Compound	Symmetry	Theory	Mean Bader charge (Na) [e]	Mean Bader charge (Ni) [e]	Mean Bader charge (C) [e]	Mean Bader charge (S) [e]	Mean Bader charge (O) [e]
Na2Ni(CO3)(SO4)	P21/m	r2SCAN+U	0.90	1.38	2.37	4.08	-1.38